gaseous TiHCl, name: chlorohydridotitanium
functional: r2SCAN-D4//ωB97X-D3(BJ)
remark: not checked against measurements; a ground state's spin is unsure
adiabatic electron affinity (AEA): 1.09 eV
first VDE of the corresponding monoanion: 1.30 eV

gaseous Ta(CF3)F3, name: trifluoro(trifluoromethyl)tantalum
functional: ωB97M-V//ωB97X-D3(BJ)
remark: not checked against measurements
adiabatic electron affinity (AEA): 1.98 eV